Within rev-vdW-DF2, RuO3(OH) adsorbed on Ru(10-11) (remark: this method missed its lab check; a bond is so stretched that an adsorbate may be little more than its pieces) is found to have an energy of formation from Ru(s), H2O(g) and H2(g) of -0.26 eV.